First-principles data

tetragonal Sr₂Pt₃AuAl₄ (P4̄m2, #115)
functional: r²SCAN
nearest-neighbour bond length d(Pt–Al): 2.53 angstrom
nearest-neighbour bond length d(Au–Al): 2.56 angstrom
nearest-neighbour bond length d(Sr–Pt): 3.35 angstrom